Computed values

## Ge6SnSi3C6 (Pm), -1% biaxial strain in the (001) plane
HSE06 hybrid DFT results
a-axis lattice constant: 5.784 Å
b-axis length: 6.761 Å
c: 5.931 Å
mass per unit volume: 5.363 g/cc
mean nearest-neighbor separation: 1.993 Å
shortest Si nearest-neighbour distance: 1.886 Å

## Hf4IrNi3 (R-3m, #166)
DFT (PBEsol) results
density of states within about 0.2 eV of the Fermi energy: 0.929 states/eV per atom

## Ta2Te8VW (P3m1, #156), +1.6% biaxial strain in the (0001) plane
r2SCAN+rVV10 results
volume per atom: 27.4 Å³ per atom

## Ba2BiTaO6 (C2/m)
r2SCAN meta-GGA results
remark: doubtful
orientationally averaged effective hole mass (harmonic average): 0.407 m_0